DFT results

The recoil ejection of Hf from the surface of hydroxylated m-HfO2 (001) with bridging OH at 7.6 per nm² (Hf knocked outward at 0° to the surface normal, starting 1.70 Å below the highest atom, 6 Hf-O bonds to the substrate, 1.06 nm² supercell at 0 K) was studied in r2SCAN molecular dynamics (remark: not checked against measurements), where its outward kinetic energy left to the HfO(OH)2 once it has escaped (estimated after a recoil of 13.32 eV) equals 0.89 eV, its outward kinetic energy left to the HfO(OH)2 once it has escaped (estimated after a recoil of 14.22 eV) equals 1.56 eV, its outward kinetic energy left to the HfO(OH)2 once it has escaped (estimated after a recoil of 20.91 eV) equals 7.36 eV and its outward kinetic energy left to the HfO2(OH) once it has escaped (estimated after a recoil of 34.85 eV) equals 14.98 eV.